Calculated properties

Sn2TiS6 [P-31m, No. 162] by rVV10 (remark: without LO-TO splitting) -> highest-frequency Γ mode without LO–TO splitting 307 cm⁻¹
RuNb4 [I4/m, No. 87] by PBEsol -> elastic constant C33 345.0 GPa, elastic constant C44 60.81 GPa, VRH Poisson's ratio 0.340, longitudinal wave speed c_L in a polycrystal 5.759 km s⁻¹, transverse acoustic velocity v_T in polycrystalline form 2.835 km s⁻¹, Debye temperature from elastic wave velocities 371.5 K [observed: Nb0.8Ru0.2 (alloy, Im-3m): Debye temperature = 330 K]
RbKH2F4 [I422, No. 97] by mBEEF -> atomic volume 15 A^3/atom
ZnCaRb2F6 [Fm-3m, No. 225] by SevenNet-l3i5+D3(BJ) (machine-learned potential) -> lowest zone-center optical phonon frequency (negative if imaginary) 57.81 cm⁻¹